Simulation summary

wurtzite GaN (P63mc), Fe on Ga's site next to P on N's site, charge -1, spin 2, about Cs symmetry, nucleus: Ga with 4 N at 1.90 to 1.96 Å, 3.27 Å from the atom with the most spin, mean of 2 alike | DFT-HSE06 | quadrupole coupling eQVzz/h of ⁶⁹Ga -16.3 MHz | field-gradient asymmetry η 0.26 | net spin on the atom (in its Voronoi cell) 0.005 electrons | net s spin on the atom (in its PAW sphere) 0.002 electrons | net p spin on the atom (in its PAW sphere) 0.002 electrons | net d spin on the atom (in its PAW sphere) 0.002 electrons
beta-Ga2O3 (C2/m), C on O's site next to Mg on Ga's site, charge +2, spin 1/2, on the O site with 3 Ga at a mean 1.91 Å and the Ga site with 6 O at a mean 2.00 Å, about C1 symmetry, nucleus: Ga with 4 O at 1.79 to 1.95 Å, 2.59 Å from the atom with the most spin | DFT-HSE06 | quadrupole coupling eQVzz/h of ⁶⁹Ga 39.7 MHz | field-gradient asymmetry η 0.46 | net spin on the atom (in its Voronoi cell) 0.017 electrons | net s spin on the atom (in its PAW sphere) 0.005 electrons | net p spin on the atom (in its PAW sphere) 0.007 electrons | net d spin on the atom (in its PAW sphere) 0.005 electrons